{"compound": "HBr-dosed clean amorphous HfO2, 10.0 HBr/nm²", "system": "recoil ejection of H3O from the surface, kick along the outward normal to the group H3O as a whole, which has no covalent bonds to the surface and whose O lies 1.36 Å below the highest atom, 1.19 nm² cell at 0 K", "method": "r²SCAN", "remark": "a learned potential made the glass", "mean O-H bond length within the group (before the kick) [Å]": 1.01, "H-Br distance at its nearest contact with the surface (before the kick) [Å]": 2.06, "total Bader charge of the group (before the kick) [e]": 0.70, "Bader charge of the kicked O (before the kick) [e]": -1.38}